DFT results

formula, space group, system, method, calculated band gap Eg [eV]
CaY₂Ag₂Au, "I4mm, #107", -, r2SCAN, 0.00
InGaAlAs₃, "P3m1, #156", +1.5% uniaxial strain along [0001], TASK, 1.11